First-principles data

Within DFT-HSE06, rhombohedral CsCrS$_2$ (#166) is found to have a calculated band-gap energy of 2.42 eV. Within an optimally tuned hybrid with spin-orbit coupling, triclinic Ca$_3$Ta$_2$O$_8$ (#1) is found to have a calculated band-gap energy of 5.93 eV. rhombohedral Pb$_2$LuTaO$_6$ (#146) was studied in DFT-PBE, where its magnetic moment equals 0.00 μB/atom. trigonal Sn$_2$(BO$_3$)Cl (#150) was studied in DFT-PBE, where its volume per atom equals 19.1 Å3/atom. orthorhombic Li$_3$Mn$_2$BeP$_3$ (#44) was studied in r²SCAN+rVV10, where its magnetic moment equals 0.00 μB/atom. Sr2PdO3 (Immm) was studied in G0W0 with the Bethe-Salpeter equation (from r²SCAN), where its G0W0-BSE energy of the first direct exciton equals 2.05 eV and its calculated binding energy of the exciton associated with the optical gap equals 0.50 eV. tetragonal LaMnBiO (#129) was studied in r²SCAN+rVV10, where its magnetic moment equals 0.00 μB/atom. orthorhombic LiScGeO$_4$ (#74) was studied in DFT-PBE, where its magnetic moment equals 0.00 μB/atom. CrTaO4 (I41md) was studied in r²SCAN+U, where its largest atomic magnetic moment equals 2.44 μB, its net magnetization equals 0.00 T and its energetic preference for ferromagnetism over the lowest-lying alternative ordering equals -1 meV per magnetic atom. hexagonal Ti$_3$Mn$_3$GeAs$_2$ (#189) was studied in DFT-r2SCAN, where its heat of formation equals -0.70 eV atom⁻¹. Within DFT-r2SCAN, hexagonal Mn$_4$Sb$_3$Te (#187) (remark: the magnetic order is undecided) is found to have a largest atomic magnetic moment of 4.22 μB, a net magnetization of 0.00 T, a magnitude of the spin polarisation of the Fermi-level density of states of 0.0 % and an energetic preference for ferromagnetism over the lowest-lying alternative ordering of -1 meV per magnetic atom. monoclinic AgRuF$_8$ (#10) was studied in DFT-PBE, where its heat of formation equals -1.34 eV atom⁻¹. Within DFT-r2SCAN, cubic KNpO$_3$ (#221) is found to have a largest atomic magnetic moment of 1.83 μB and a net magnetization of 0.00 T. monoclinic NiPdGe$_2$ (#11) was studied in DFT-r2SCAN, where its bulk modulus B$_0$ equals 143 GPa. Within DFT-r2SCAN, rhombohedral HoScS$_3$ (#155) is found to have a theoretical density of 4.41 g/cc and a formation energy with respect to competing phases of 41 meV/atom. cubic Gd$_3$InN (#221) was studied in DFT-r2SCAN, where its largest atomic magnetic moment equals 7.02 μB, its net magnetization equals 2.20 T, its magnitude of the spin polarisation of the Fermi-level density of states equals 56 % and its energetic preference for ferromagnetism over the lowest-lying alternative ordering equals 15 meV per magnetic atom. rhombohedral Cs$_2$Cu$_3$SnF$_{12}$ (#166) was studied in DFT-r2SCAN (remark: the magnetic order is undecided), where its magnetic moment equals 0.06 μB/atom. Within r²SCAN+rVV10, tetragonal Na$_2$HgS$_2$ (#139) is found to have a theoretical density of 4.08 g/cc, a formation energy with respect to competing phases of 25 meV/atom and a cohesive energy per atom of 2.73 eV atom⁻¹. Within an independent-particle absorption spectrum (r²SCAN, shifted to HSE06's gap), orthorhombic CsMgIrF$_6$ (#74) (gap: HSE06, wavelength: 589, thickness: 500) is found to have a calculated optical absorption edge minus bandgap of 0.24 eV, a difference in optical absorption threshold between polarizations of 0.99 eV, an absorption coefficient at 589 nm of 0.00 per μm, a maximum theoretical power conversion efficiency (PCE) of a solar absorber layer 500 nm thick of 0.0 %, a refractive index at a wavelength of 589 nm of 1.59 and a birefringence (λ = 589 nm) of 0.081. Within optB86b-vdW, rhombohedral Li$_2$PtI$_6$ (#148) is found to have a heat of formation of -0.65 eV atom⁻¹. Within r²SCAN+rVV10, monoclinic Bi$_2$AlI$_5$ (#11) is found to have a heat of formation of -0.50 eV atom⁻¹. Within r²SCAN+U+rVV10, Ca4CoO5 (C2/m) (remark: the magnetic order is undecided) is found to have a magnetic moment of 0.30 μB/atom. orthorhombic EuBrCl (#62) was studied in r²SCAN+rVV10, where its volume per atom equals 26.2 Å3/atom. Rb3LaBr6 (R-3c) was studied in r²SCAN+rVV10, where its heat of formation equals -2.10 eV atom⁻¹. Within DFT-PBE, VOBr2 (Imm2) is found to have a magnetic moment of 0.00 μB/atom. CuTa(BO3)2 (P-1) was studied in DFT-HSE06, where its volume per atom equals 11.4 Å3/atom. PdF2 (Pbca) was studied in DFT-HSE06, where its magnetic moment equals 0.00 μB/atom. Within r²SCAN+D4, orthorhombic HClO (#19) is found to have a theoretical density of 1.54 g/cc and a formation energy with respect to competing phases of 174 meV/atom. KNaTa2O6 (R3) was studied in DFT-r2SCAN, where its theoretical density equals 6.16 g/cc, its formation energy with respect to competing phases equals 55 meV/atom and its cohesive energy per atom equals 6.35 eV atom⁻¹. Within r²SCAN+rVV10, NaHg2O2Br (C2/c) is found to have a volume per atom of 19.7 Å3/atom. EuSO4 (I41/a) was studied in DFT-r2SCAN, where its largest atomic magnetic moment equals 6.82 μB, its net magnetization equals 1.07 T and its energetic preference for ferromagnetism over the lowest-lying alternative ordering equals 1 meV per magnetic atom. Within DFT-r2SCAN, La2Pd6Cu11 (R-3m) is found to have a heat of formation of -0.34 eV atom⁻¹.